Computed values

DFT (PBEsol) predicts that NbTiWSi6 [P2] has a calculated band gap of 0.0 eV.